{"compound": "orthorhombic TiVSi4", "space_group": "F222", "system": "at p = 1.5 GPa", "method": "DFT (PBE)", "density of states within about 0.2 eV of the Fermi level [states/eV per atom]": 0.334}
{"compound": "Cu3Au-type MnNi3", "system": "biaxial ε_∥ = -0.75%, (001) plane", "method": "DFT-LDA", "density of states within about 0.2 eV of the Fermi level [states/eV per atom]": 1.040, "mean Fermi velocity [10⁵ m/s]": 2.603, "spin polarisation near the Fermi level [%]": -2.50, "largest spin moment on one atom [μB]": 3.406, "lab value": "unstrained MnNi3 (Pm-3m): ordered moment 3.2 μB (for Mn, ordered alloy)"}
{"compound": "tetragonal TaRu2Al", "space_group": "P4/mmm", "system": "applied [100]–[001] shear of +3.6%", "method": "DFT-LDA", "density of states within about 0.2 eV of the Fermi level [states/eV per atom]": 0.236, "mean Fermi velocity [10⁵ m/s]": 4.984, "energy relative to the unstrained cell [meV/atom]": 6.876, "shear stress [GPa]": 4.286}
{"compound": "rhombohedral FePSe3", "space_group": "R-3", "system": "biaxially strained by -3.6% in the (0001) plane, cell otherwise fixed", "method": "PBE+D3(BJ)", "remark": "doubtful", "density of states within about 0.2 eV of the Fermi level [states/eV per atom]": 0.321, "energy relative to the unstrained cell [meV/atom]": 33.67, "mean in-plane stress, positive in tension [GPa]": -8.841}
{"compound": "tetragonal antimony", "space_group": "I4_1/amd", "method": "PBEsol+D3", "density of states within about 0.2 eV of the Fermi level [states/eV per atom]": 0.534, "mean Fermi velocity [10⁵ m/s]": 14.01}
{"compound": "orthorhombic LiNi3Cu3Sn", "space_group": "Amm2", "system": "biaxial ε_∥ = -2.4%, (100) plane", "method": "DFT (PBEsol)", "density of states within about 0.2 eV of the Fermi level [states/eV per atom]": 0.457, "energy relative to the unstrained cell [meV/atom]": 13.38, "mean in-plane stress, positive in tension [GPa]": -7.765}
{"compound": "cubic potassium hexachlorotungstate(IV)", "space_group": "Fm-3m", "system": "biaxial ε_∥ = -0.5%, (001) plane", "method": "DFT (PBE)", "density of states within about 0.2 eV of the Fermi level [states/eV per atom]": 1.233, "energy relative to the unstrained cell [meV/atom]": 0.129, "mean in-plane stress, positive in tension [GPa]": -0.094}
{"compound": "tetragonal Fe2Sb", "space_group": "P4/nmm", "method": "vdW-DF-cx", "density of states within about 0.2 eV of the Fermi level [states/eV per atom]": 0.792, "spin polarisation near the Fermi level [%]": -32.42, "largest spin moment on one atom [μB]": 2.671}
{"compound": "tetragonal Ba2Fe2OS2F2", "space_group": "I4/mmm", "system": "-1.2% uniaxial deformation along [001]", "method": "DFT (PBEsol)", "remark": "doubtful: the average over energy may be far from the value at the Fermi level itself, and can even change the other way", "density of states within about 0.2 eV of the Fermi level [states/eV per atom]": 0.451, "spin polarisation near the Fermi level [%]": -41.25}
{"compound": "hexagonal LaPd2Ga3", "space_group": "P6/mmm", "system": "biaxial ε_∥ = +1.2%, (10-10) plane", "method": "LAK", "density of states within about 0.2 eV of the Fermi level [states/eV per atom]": 0.374}
{"compound": "monoclinic Ni3Au3Sn2", "space_group": "Pm", "method": "r2SCAN meta-GGA", "density of states within about 0.2 eV of the Fermi level [states/eV per atom]": 0.480}
{"compound": "hexagonal Li2Pt", "space_group": "P6/mmm", "method": "r2SCAN meta-GGA", "density of states within about 0.2 eV of the Fermi level [states/eV per atom]": 0.217, "mean Fermi velocity [10⁵ m/s]": 8.671}